DFT results

Calculations on CsCl-type DyAl with r²SCAN yield a minimum swap energy ΔE_swap over pairs of unlike atoms of 1.84 eV.

With r2SCAN+D4, we obtain for I1 Ir2 La4 (space group R3̄m, #166) a shear modulus of 16 GPa and an elastic modulus of 41 GPa.

Calculations on Na2 S4 Sn1 Zn1 (space group Pc, #7) with r²SCAN yield a theoretical density of 2.97 g/cm³, a ΔE vs. competing phases of 33 meV/atom and an E_coh of 3.33 eV per atom.

Calculations on Cs2 Ge1 Se3 (space group C2/m, #12) with r2SCAN+rVV10 yield a formation enthalpy of -1.07 eV per atom.

Calculations on the (101̄1) Ce1 In1 Rh1 surface (space group P6̄2m, #189) with r²SCAN yield a ΔE_H* (r2SCAN) of -0.569 eV.

Calculations on Ba1 O6 Sn1 Sr1 Zr1 (space group F4̄3m, #216) with HSE06 yield a calculated minimum direct band gap of 6.01 eV and a calculated energy gap including spin-orbit interaction of 6.00 eV.

Calculations on Ti5VC5 (space group C2/m) with PBEsol yield a shear modulus of 162 GPa and an elastic modulus of 397 GPa.

With r²SCAN, we obtain for S1 Sc3 Te1 (space group P2₁/m, #11) a mean atomic volume of 21.2 Å^3/atom.

Calculations on Mg2InPN4 (space group Pmn21) with r²SCAN yield a mean atomic volume of 11.9 Å^3/atom.

With r²SCAN, we obtain for the (001) surface of TaNb4C4 (space group I4/m) a surface energy of 1.86 J m-2.

Calculations on GdCu3Al2 (space group Cmmm) with r²SCAN yield a spin polarization P of the electric current (P < 0 for minority spin) of 0.00 %, a lowest intraband plasma frequency over all polarization directions of 4.77 eV, a largest principal plasma frequency of 5.15 eV, a resistivity scaling figure of merit ρ0 × λ of 12.9 10⁻¹⁶ Ω m², a resistivity–mean free path product along the most favorable axis of 12.2 10⁻¹⁶ Ω m² and a resistivity scaling figure of merit ρ0 × λ (worst axis) of 13.7 10⁻¹⁶ Ω m².

With r2SCAN+rVV10, we obtain for Al1 Ga10 Hf4 Zn1 (space group P4mm, #99) a crystal elongation from the Wulff construction of 1, an equilibrium morphology flatness of 1.05, a mean surface energy of the equilibrium morphology of 1.53 J m-2, an energy of formation of a 5 nm nanocrystal of -0.220 eV per atom, a sphericity Ψ of the equilibrium particle shape of 0.94 and a {001} Wulff area fraction of 11.4 %.